First-principles data

Li₂BrI in R3m, no. 160 / r2SCAN+rVV10 / electron effective mass: 0.40 m_e
TiZr₂O₆ in P-3m1, no. 164 / PBE / electron effective mass: 1.86 m_e
ZrS₂ in P2₁/c, no. 14, (010) in-plane biaxial strain of +1.6% / GFN1-xTB (tight binding) (remark: doubtful) / electron effective mass: 3.86 m_e
ZrSnO4 in Pc / PBEsol / electron effective mass: 0.53 m_e
Sc2GaAlO6 in P-6m2 / RPBE / electron effective mass: 0.58 m_e
SrAl₂HfO₆ in P4/mmm, no. 123 / PBEsol / electron effective mass: 0.56 m_e
Zr₂SnSiO₈ in I-4m2, no. 119 / PBE / electron effective mass: 0.72 m_e
Li₂TaNbO₆ in R3, no. 146, ε_biax = +1.6% in the (0001) plane, all other strains zero / LDA / electron effective mass: 1.11 m_e